Formula; Case; Method; Remark; (+1/0) charge transition level above the Si VBM [eV]; Depth of the (+1/0) transition level below the Si conduction band edge [eV]; +1/0 CTL referenced to the VBM of amorphous SiO2 [eV]; Ec − E(+1/0), amorphous SiO2 [eV]
hydrogen interstitial (H_i) in the vicinity of the Si(001)–SiO2 interface (structural model 2); 0.1 Å into Si from interface 2, 2 Si bonds at q = +1, 1 Si bonds at q = -1; HSE06; "one site in one model; this method missed its lab check"; 0.63; 0.49; 4.36; 3.11